Simulation summary

* 3C-carborundum, Ba_Si, charge +2, 4 unpaired electrons, no free-carrier scattering, 1e20 defects/cm³: r2SCAN + T-matrix and Boltzmann transport (remark: this method missed its lab check on dopants that give free carriers; leaves out scattering by the defect's spin or reorientation; may not be converged in the phonon mesh) lattice thermal conductivity at 300 K with defect scattering from the mass difference only 198 W/(m·K)